Computed values

With r²SCAN, we obtain for Sc₄TiTaC₅ (Cm) a weighted surface energy of the Wulff shape of 1.59 J/m^2, an area fraction of the dominant facet family in the Wulff shape of 61 %, a flatness of the crystal's equilibrium form of 1.06, an elongation ratio of the Wulff shape of 1.07, a particle sphericity from the Wulff construction of 0.84 and a formation energy E_f of 5 nm NPs of -0.574 eV atom⁻¹.

With r²SCAN, we obtain for MgB₄ (Pnma) a weighted surface energy of the Wulff shape of 2.10 J/m^2, an area fraction of the dominant facet family in the Wulff shape of 32 %, a flatness of the crystal's equilibrium form of 1.26, an elongation ratio of the Wulff shape of 1, a particle sphericity from the Wulff construction of 0.94 and a formation energy E_f of 5 nm NPs of -0.026 eV atom⁻¹.

Calculations on NaSc₆HfTa₂C₆F₆ (C2/m) with r²SCAN yield a weighted surface energy of the Wulff shape of 0.63 J/m^2, an area fraction of the dominant facet family in the Wulff shape of 64 %, a flatness of the crystal's equilibrium form of 4.22, an elongation ratio of the Wulff shape of 1.01, a particle sphericity from the Wulff construction of 0.62 and a formation energy E_f of 5 nm NPs of -2.040 eV atom⁻¹.

With r²SCAN, we obtain for antiperovskite La₃InN (Pm-3m) a weighted surface energy of the Wulff shape of 0.96 J/m^2, an area fraction of the dominant facet family in the Wulff shape of 43 %, a flatness of the crystal's equilibrium form of 1, an elongation ratio of the Wulff shape of 1, a particle sphericity from the Wulff construction of 0.96 and a formation energy E_f of 5 nm NPs of -0.835 eV atom⁻¹.

Calculations on SnV₂Br₆ (P-31c) with r²SCAN+rVV10 yield a weighted surface energy of the Wulff shape of 0.28 J/m^2, an area fraction of the dominant facet family in the Wulff shape of 56 %, a flatness of the crystal's equilibrium form of 1, an elongation ratio of the Wulff shape of 2.09, a particle sphericity from the Wulff construction of 0.88 and a formation energy E_f of 5 nm NPs of -1.007 eV atom⁻¹.

With r²SCAN, we obtain for ThW₂ (Fd-3m) a weighted surface energy of the Wulff shape of 2.20 J/m^2, a flatness of the crystal's equilibrium form of 1, an elongation ratio of the Wulff shape of 1, a particle sphericity from the Wulff construction of 0.98 and a formation energy E_f of 5 nm NPs of 0.586 eV atom⁻¹.

Calculations on Ba₅Nb₁₆O₂₃F₂ (I4/mmm) with r²SCAN yield a weighted surface energy of the Wulff shape of 0.57 J/m^2, an area fraction of the dominant facet family in the Wulff shape of 70 %, a flatness of the crystal's equilibrium form of 4.74, an elongation ratio of the Wulff shape of 1, a particle sphericity from the Wulff construction of 0.61 and a formation energy E_f of 5 nm NPs of -2.587 eV atom⁻¹.

Calculations on W₉As (P4/nmm) with r²SCAN yield a weighted surface energy of the Wulff shape of 0.35 J/m^2, an area fraction of the dominant facet family in the Wulff shape of 92 %, a flatness of the crystal's equilibrium form of 22.24, an elongation ratio of the Wulff shape of 1 and a particle sphericity from the Wulff construction of 0.28.